Computed values

With DFT-LDA, we obtain for GaAl7Sb8 (No. 156) (remark: doubtful: it includes the strain energy of another functional's geometry) an E_f of -0.18 eV atom⁻¹.
With r2SCAN+D3(BJ), we obtain for Nb2Ru (P-3m1) (at 8 GPa) an atomic volume of 15.6 Å3/atom.
Calculations on Sn2Pb2SSe3 (No. 160) with r2SCAN meta-GGA yield a theoretical density of 6.881 g/cc, an avg. NN distance rNN of 2.947 Å, an a-axis length of 4.271 Å, a unit-cell edge length c of 42.19 Å and a mean bond length between the Pb site and its 6 nearest neighbours of 3.063 Å.
Calculations on MgCN2 (No. 166) (under biaxial strain of +1% in the (11-20) plane, other dimensions fixed) with DFT (PBEsol) yield a calculated Eg^dir of 4.470 eV.
With r2SCAN+D3(BJ)-ATM, we obtain for ScGaO3 (R32) (remark: doubtful) a mh* (harmonic average over directions) of 1.419 mₑ.
Calculations on WCoPt (No. 44) with PET-OMat-S (machine-learned potential) yield an incompressibility of 256 GPa.
With DFT (PBEsol), we obtain for Sc4HfTiIr6 (No. 12) (-1% equibiaxial strain in (100)) a lowest zone-centre optic mode frequency (negative when imaginary) of 71.41 cm^-1.
Calculations on V2RhC (No. 194) with DFT (PBEsol) yield an intrinsic resistivity at 300 K of 21.6 micro-ohm cm.
Calculations on Ti5NbC3N3 (P3m1) with HISS yield a calculated electronic band gap of 0.00 eV.
With r2SCAN meta-GGA, we obtain for Ru2ZrN (No. 65) (remark: without LO-TO splitting) an ω_max(Γ) of 502 cm^-1.
Calculations on MgHgS2 (No. 115) with HSE06 hybrid DFT yield a calculated electronic band gap of 1.98 eV.
Calculations on Ti6GaSb (No. 200) with HSE06 hybrid DFT (remark: doubtful: it includes the strain energy of another functional's geometry) yield an E_f of -0.33 eV atom⁻¹.
With HSE06 hybrid DFT, we obtain for GeBrI (No. 12) a calculated Eg^dir of 2.783 eV.
With r2SCAN+SOC, we obtain for ReIr5 (Cmmm) (+3% biaxial strain in the (001) plane) a calculated electronic band gap of 0.00 eV.
With GAM, we obtain for CuGaC4P4 (P-43m) an electron band mass of 1.44 mₑ.
Calculations on SbSCl (No. 156) with rev-vdW-DF2 yield an E_f of -0.63 eV atom⁻¹.